Simulation summary

* Au<sub>2</sub>SnS<sub>2</sub> (space group P2<sub>1</sub>/c): DFT (r2SCAN) total magnetic moment per atom 0.00 μB/atom
* Ti<sub>2</sub>RuO<sub>6</sub> (space group P4<sub>2</sub>/mnm): DFT (r2SCAN) total magnetic moment per atom 0.00 μB/atom